compound & space group & case & functional & remark & result \\
\hline
AlLiGeSiN$_4$ & I$\bar{4}$, No. 82 & - & G0W0 with spin-orbit coupling & - & calculated band gap 5.1 eV \\
InPb$_2$Te$_2$I & Cmcm, No. 63 & (041) surface plane & r2SCAN & - & specific surface energy 0.1 J m-2 \\
Mo$_{11}$Ta$_{12}$PdO$_{48}$ & Fmmm, No. 69 & - & r²SCAN+U & - & net magnetization 0.0 μB/atom \\
NdBCSe & Cmce, No. 64 & - & r²SCAN+rVV10 & 4f moments left out & net magnetization 0.0 μB/atom \\